Compound  Symmetry  Theory  Remark  Energy of mixing from Ag2CaNI and Ag2CdNI in the P4/mmm structure [meV/atom]
tetragonal CdCaAg₄N₂I₂  I4/mmm  PET-OMAD-S (machine-learned potential)  doubtful: the cell and its end members may not have kept one structure  -28.31